Computed values

NO on suspended monolayer hexagonal BN, undissociated, 0.74 molecules/nm² by r2SCAN+rVV10 -> shortest nonbonded distance from adsorbate N to surface B 3.01 Å, largest change in N-O bond length on adsorption 0.003 Å